DFT results

stillwellite-type PbBPO5 by DFT (PBEsol) -> photon energy at which the absorption coefficient reaches 10 μm⁻¹ 4.869 eV, reflectivity R(λ = 589 nm) 11.19 %, refractive index at 589 nm 2.005, imaginary refractive index (589 nm) 0.000, refractive index at 193 nm 2.591, imaginary refractive index (193 nm) 0.926